Simulation summary

Task: estimate the LC-ωPBE result for a Ga dangling bond (back-bonds to two As and one O) near Al₂O₃ on In₀.₅Ga₀.₅As(001) with a cation-terminated surface (0.5 Å into the In0.5Ga0.5As from interface 2, the lower cation-terminated (001) face of In0.5Ga0.5As against Al2O3, total charge 0, reaction: Ga• + H2S → Ga-SH + H) (remark: one path at one site in one model; the dangling bond's spin starts on another atom; the released atom ends up bonded, not free; not checked against measurements).
Answer: relative energy of the initial state (zero: separated neutral dangling bond and H₂S gas molecule) -0.15 eV, TS energy referenced to the separated reactants, neutral dangling bond and gas-phase H₂S 0.83 eV and relative energy of the final state (zero: separated neutral dangling bond and H₂S gas molecule) 0.72 eV

Task: estimate the hybrid DFT (HSE06) result for a Si dangling bond backed by two O and one Si near the SiO₂/Si(110) interface (1.4 Å into the amorphous SiO2 from interface 1, total charge 0, reaction: among the atoms of Si• + H2S, a step that breaks S-H and forms Si-H) (remark: one path at one site in one model; the reactants have a lower arrangement; not checked against measurements).
Answer: relative energy of the initial state (zero: separated neutral dangling bond and H₂S gas molecule) 0.80 eV